DFT results

Crystal  Symmetry  Case  Functional  Remark  Result
Zr2S  #62  -  r2SCAN+rVV10  -  cell volume per atom 18.4 A^3/atom
CsZn4Ga5Te3Se3S6  P1  (010) surface  r2SCAN+rVV10  -  surface energy per unit area 0.51 J m-2
Fe3Al13(21-31) slab  #161  NSP calculation  r2SCAN meta-GGA  -  surface energy per unit area 1.48 J m-2
Tb2CdTe4(100) slab  #227  -  r2SCAN meta-GGA  may be polar  surface energy per unit area 0.47 J m-2
Ba3AgS2  #63  -  r2SCAN+rVV10  -  shear modulus μ 19 GPa; modulus of elasticity 48 GPa
TmMgScCS2  #156  -  r2SCAN meta-GGA  -  bulk elastic modulus 110 GPa
Sc2CuAu(331) slab  #225  -  r2SCAN meta-GGA  -  surface energy per unit area 1.39 J m-2
Tl2WO4  P212121  -  HSE06 hybrid DFT  -  calculated lowest direct bandgap 4.26 eV
Co18Au20Ge3(0001) slab  #143  -  r2SCAN meta-GGA  -  energy of carbon adsorption with the regularized-restored SCAN (r²SCAN) functional 4.16 eV; r2SCAN-calculated adsorption energy E_ads for CH3 0.97 eV; ΔE(C*) − ΔE(CH3*) computed with r2SCAN 3.19 eV
PrCuAl3(110) slab  #107  -  r2SCAN meta-GGA  -  vacuum work function 3.93 eV
pyrochlore Y2Ti2O7  Fd-3m  -  HSE06 hybrid DFT  -  magnetization M 0.00 μ_B/atom
AlV3Mo6S18  #194  -  r2SCAN meta-GGA  -  bulk elastic modulus 66 GPa
Ba2CuTeO6  #139  -  r2SCAN+U  -  calculated volume deformation potential a_V of the bandgap -5.23 eV; pressure derivative of the band gap 45.9 meV per GPa; calculated hydrostatic deformation potential of the lowest direct gap (dE_g^dir/dlnV) -5.18 eV; relative increase in magnetic moments upon 1% volume expansion -0.09 %
Zr2N2Te  #71  -  HSE06 hybrid DFT  -  calculated band gap 1.07 eV
Co2Pt5Cu2(0001) slab  #164  slab: large  r2SCAN meta-GGA  -  energy of hydrogen adsorption with the regularized-restored SCAN (r²SCAN) functional -0.28 eV; r2SCAN-calculated adsorption energy E_ads for OOH 4.40 eV; ΔE(H*) − ΔE(OOH*) computed with r2SCAN -4.68 eV
KZr2N3  #160  -  r2SCAN meta-GGA  -  density ρ 5.14 g/cc; cohesive energy per atom 5.85 eV per atom
BaGa2Te4  I422  -  r2SCAN+rVV10  -  density ρ 5.37 g/cc; decomposition energy ΔE_d (compound minus competing phases) 7 meV per atom; cohesive energy per atom 3.54 eV per atom
BaB4O7  Pmn21  -  GW (G0W0@r2SCAN)  -  calculated band gap 10.13 eV
KBa3SiS3  #217  neutral V_S defect, in the sulfur-rich limit  r2SCAN meta-GGA  -  formation energy 4.92 eV
Ta5Nb2Te(100) slab  #14  -  RPBE  on (100), nearest to Nb  dissociative adsorption barrier of gas-phase H2 (RPBE) 0.76 eV
SrLaHfIrO6  #7  neutral V_O defect, in the oxygen-rich limit  r2SCAN meta-GGA  -  formation energy 4.62 eV
BaSi2O5(100) slab  #62  -  band alignment in G0W0 (on r2SCAN's bands)  -  ionisation energy of the most stable surface (G₀W₀) 7.13 eV; one-shot GW electron affinity at the most stable facet -0.93 eV
Ba7I2F12(0001) slab  #164  -  r2SCAN meta-GGA  -  surface energy per unit area 0.02 J m-2
RhBi2(100) slab  #2  -  BEEF-vdW, on RPBE's structures  -  adsorption energy ΔE_ads of OH calculated with the BEEF-vdW functional 0.63 eV; adsorption energy ΔE_ads of OOH calculated with the BEEF-vdW functional 3.72 eV; OH adsorption energy minus OOH adsorption energy using the BEEF-vdW functional -3.09 eV